Simulation summary

diamond cubic Si (space group Fd-3m), Er on Si's site, charge +1, Er relaxed off the site, no free-carrier scattering, 1e20 defects/cm³ by r²SCAN + T-matrix and Boltzmann transport (remark: this method missed its lab check on dopants that give free carriers; rough, as its electronic state depends on the k-points; sensitive to a small gap between the defect's levels) -> κ_lat at 300 K with the defects modeled as pure mass disorder 63.4 W/m-K, lattice thermal conductivity at 300 K with defect scattering from force-constant changes only 69.6 W/m-K
cyclo[CCCH(O)CHCH](ads) → CCHCHCH(C)O(ads) on Ir(211) by rev-vdW-DF2 (remark: not checked against measurements) -> energy of reaction with all species adsorbed separately -0.65 eV
Pca2₁ ZrO₂ with Sc on 3.12% and Nb on 3.12% of the cation sites, zero stress, single Zr₃₀ScNbO₆₄ SQS, homogeneous polarization switching via Pbcm, O ions crossing the cation planes by HSE06 on r²SCAN+rVV10 geometries -> theoretical VBM–CBM gap (at the transition state) 4.80 eV
alpha-OSn (space group P4/nmm, tetragonal), Ti dopant on a Sn site by HSE (remark: a further charge may be stable; this method missed its lab check) -> maximum stable charge state, q_max 1 e, minimum stable charge state 0.00 e